Calculated properties

| Crystal | Space group | Method | Volume [Å³/atom] |
|---|---|---|---|
| Rb5N2I4 | P2/m | r2SCAN+rVV10 | 38.1 |